Calculated properties

Crystal, Symmetry, Case, Functional, Remark, Highest zone-center phonon frequency [cm-1]
Cd8S6SeTe, R3m, -1% uniaxial strain along [0001], GGA-PBEsol, without LO-TO splitting, 293
Ta3Cr2, I4/mmm, -, HSEsol, without LO-TO splitting, 297
LuAl₂Si₂, P3̄m1, "+1.6% biaxial strain in the (0001) plane, other dimensions held", GGA-PBEsol, without LO-TO splitting, 363
Sr2HfS4, Pbam, +1% uniaxial strain along [010], r²SCAN, without LO-TO splitting, 336